Computed values

* Ba9In4N (P-1), Bi substituting for In, 1 in 8: HSE near-Fermi-level density of states (DOS, window half-width ≈ 0.4 eV) 0.788 states/eV per atom